First-principles data

1. MnFeSe2 (space group P-4m2): rVV10 lowest optical phonon at the zone centre (negative if imaginary) 92.56 cm⁻¹
2. La2Pd2GeAs (space group P-6m2), at 1 GPa: r²SCAN+D3(BJ)-ATM+SOC density of states within about 0.2 eV of the Fermi level 0.541 states/eV per atom
3. InAl4Sb5 (space group I-4m2), -1.6% biaxial strain in the (001) plane: r²SCAN static dielectric constant 12.3
4. YScIn2N4 (space group I-4m2), +1.5% biaxial strain in the (001) plane: B1WC calculated band gap 2.15 eV
5. Mg3CoMn6O16 (space group P3m1): HSE06 (remark: not the ground state) formation energy -1.94 eV per atom
6. Cs2Rb2Li2BiSb (space group Pm): SevenNet-l3i5+D3(BJ) (machine-learned potential) (remark: doubtful: it relaxed to a cell whose proportions differ from the given one's by over 8%) transverse speed of sound in a polycrystal 1.353 km/s, elastic Debye temperature 131.1 K
7. ZnCd2Se3 (space group P3m1), -3% uniaxial strain along [0001]: Stillinger-Weber (force field) energy relative to the unstrained cell 6.158 meV/atom, uniaxial stress, positive in tension -2.562 GPa
8. YZrIn (space group P63/mmc): PET-OMat-S (machine-learned potential) shear modulus (Hill average) 29.43 GPa, Young's modulus (Hill average) 77.05 GPa, elastic constant C11 106.9 GPa, elastic constant C12 62.98 GPa, elastic constant C13 36.98 GPa, elastic constant C33 117.8 GPa
9. Ta6O (space group C2/m), at 5 GPa: BEEF-vdW density of states within about 0.2 eV of the Fermi level 0.526 states/eV per atom
10. barium trisulfide (BaS3) (space group Aea2): r²SCAN lowest optical phonon at the zone centre (negative if imaginary) 44.37 cm⁻¹, mean electronic relative permittivity 4.530, long-wavelength refractive index (mean over directions) 2.128
11. Ag2ZnSiSTe3 (space group Cm): r²SCAN hole mass (harmonic mean over directions) 0.521 m_e, highest zone-centre vibration of the computed cell 438.5 cm⁻¹
12. MgCdPbZnSe4 (space group I-4), +2% uniaxial strain along [110], other dimensions held: HSE06 calculated smallest direct gap 2.815 eV